According to SevenNet-l3i5 (machine-learned potential), YIn$_{2}$N$_{3}$(001) surface [Immm] (film thickness 5.0 Å) has a γ$_{surf}$ of 1.81 J/m2.